DFT results

Formula & Symmetry & System & Theory & Remark & Isotropic ³¹P hyperfine coupling constant [MHz] & Dipolar ³¹P hyperfine coupling T (A∥ = A$_{iso}$ + 2T) [MHz] \\
\hline
zinc blende GaP & F-43m & zinc dopant on a gallium site paired with a vacancy on the phosphorus sublattice ($\mathrm{Zn_{Ga}}$–$\mathrm{V_{P}}$), charge +1, spin 1/2, about C3v symmetry, nucleus: P with 4 Ga at 2.36 Å, 5.79 Å from the atom with the most spin, mean of 6 alike & PBEsol on HSE06 geometries & this charge is never the stable one; the isotropic part lacks core polarization; in a test radical the isotropic part was over 25% off the all-electron value & 18.5 & 1.48 \\